Simulation summary

[r2SCAN+rVV10] Mg-Zr-Au compound Mg2ZrAu (I4/mmm): density of states within about 0.2 eV of the Fermi energy = 0.370 states/eV per atom
[LDA+SOC] Ce-Pt-Al compound CePt2Al3 (P6/mmm): density of states within about 0.2 eV of the Fermi energy = 1.214 states/eV per atom
[DFT-LDA] hafnium oxide Hf4O (Pm-3m): density of states within about 0.2 eV of the Fermi energy = 0.732 states/eV per atom
[r2SCAN meta-GGA] GdRu2GeSi (I4mm): density of states within about 0.2 eV of the Fermi energy = 0.473 states/eV per atom, spin polarization ratio near the Fermi energy = -6.58 %, highest spin moment of any atom = 6.829 μ_B
[r2SCAN meta-GGA] tantalum boride Ta3B4 (Immm), biaxial ε∥ = +1.2%, (001) plane: density of states within about 0.2 eV of the Fermi energy = 0.259 states/eV per atom, strain energy per atom = 5.887 meV atom⁻¹, average in-plane stress (σxx + σyy)/2 (tensile > 0) = 7.494 GPa
[DFT (PBEsol)] Pd-Ni-Ga compound Pd2NiGa (P4/mmm): density of states within about 0.2 eV of the Fermi energy = 0.893 states/eV per atom, avg. Fermi velocity vF = 2.690 10⁵ m/s, spin polarization ratio near the Fermi energy = -32.29 %, Voigt–Reuss–Hill shear modulus = 59.72 GPa, Hill-averaged Young's modulus = 162.1 GPa, elastic constant C11 = 251.1 GPa
[r2SCAN meta-GGA] Co-Ni-Al compound CoNi4Al5 (P3m1), pressurized to 4 GPa: density of states within about 0.2 eV of the Fermi energy = 0.565 states/eV per atom, spin polarization ratio near the Fermi energy = -25.51 %, highest spin moment of any atom = 1.532 μ_B
[TM] Ba2PtNiS6 (Fm-3m), at 3 GPa: density of states within about 0.2 eV of the Fermi energy = 1.018 states/eV per atom
[r2SCAN meta-GGA] Fe-Rh-Al compound FeRh2Al3 (P4/mmm): density of states within about 0.2 eV of the Fermi energy = 0.356 states/eV per atom, Voigt–Reuss–Hill shear modulus = 130.1 GPa, Hill-averaged Young's modulus = 323.3 GPa, elastic constant C11 = 374.3 GPa, elastic constant C12 = 121.0 GPa, elastic constant C13 = 130.0 GPa
[DFT (PBEsol)] hafnium cobalt nitride Hf2CoN2 (I4/mmm): density of states within about 0.2 eV of the Fermi energy = 0.363 states/eV per atom, spin polarization ratio near the Fermi energy = -14.99 %
[r2SCAN meta-GGA] Mg-Zr compound Mg5Zr4 (I4/mmm), under biaxial strain of +2% in the (110) plane, other dimensions fixed: density of states within about 0.2 eV of the Fermi energy = 0.618 states/eV per atom, strain energy per atom = 7.429 meV atom⁻¹, average in-plane stress (σxx + σyy)/2 (tensile > 0) = 2.529 GPa
[r2SCAN+rVV10] magnesium lanthanum oxide MgLa3O (Pm-3m): density of states within about 0.2 eV of the Fermi energy = 0.723 states/eV per atom
[DFT-LDA] Ti-Ag compound TiAg3 (P4/nmm): density of states within about 0.2 eV of the Fermi energy = 0.355 states/eV per atom
[DFT (PBEsol)] lanthanum tungsten carbide La2W2C3 (C2/m): density of states within about 0.2 eV of the Fermi energy = 0.387 states/eV per atom
[r2SCAN meta-GGA] La4VP2Se (P2/m) (remark: not the ground state): density of states within about 0.2 eV of the Fermi energy = 0.532 states/eV per atom, spin polarization ratio near the Fermi energy = 8.63 %, highest spin moment of any atom = 3.401 μ_B
[BEEF-vdW] ordered FeSn0.8Si0.2 (P4/mmm): density of states within about 0.2 eV of the Fermi energy = 0.526 states/eV per atom, spin polarization ratio near the Fermi energy = 26.37 %, highest spin moment of any atom = 0.273 μ_B